Computed values

tetragonal lanthanum cobalt iridium silicide (LaCoIrSi2) in #119 by PBE => magnetization M 0.00 Bohr magnetons per atom
triclinic F6 Fe1 Si1 in #2 by r2SCAN+U (remark: the magnetic order is undecided) => magnetization M 0.00 Bohr magnetons per atom
hexagonal Gd-Zn-Al compound Gd2ZnAl3 in #194 by PBE => magnetization M 0.00 Bohr magnetons per atom
orthorhombic cobalt manganese chromium oxide (CoMnCrO4) in #74 by r2SCAN+U => magnetization M 0.57 Bohr magnetons per atom